DFT results

| formula | symmetry | system | functional | result |
|---|---|---|---|---|
| ordered RbBr0.5Cl2.5 | No. 166 | (10-14) facet | r2SCAN+rVV10 | surface formation energy 0.20 J m⁻² |
| YOF | Fm-3m | temperature: 300 | Boltzmann equation in PET-MAD, on a structure that the potential relaxed and DFT didn't | MLIP-BTE ⟨κ_lat⟩ at 300 K 5.31 W/(m·K); κ_L along the highest-κ_L direction (BTE, MLIP, 300 K) 5.31 W/(m·K); κ_L along the lowest-κ direction at 300 K (MLIP, BTE) 5.31 W/(m·K); κ_L anisotropy (max/min) at 300 K from the phonon BTE with an ML potential 1.00; direction-averaged LTC in the isotopically pure limit at 300 K (MLP-based phonon BTE) 5.31 W/(m·K); average phonon linewidth as a percentage of frequency at 300 K from a BTE calculation with a machine learning potential (MLP) 3.03 % |
| Cu2ZnPtO4 | Cmmm | - | r2SCAN+U | modulus of rigidity 34 GPa; E 96 GPa |
| NaCaBi | No. 216 | - | DFT-r2SCAN | cell volume per atom 34.9 A^3/atom |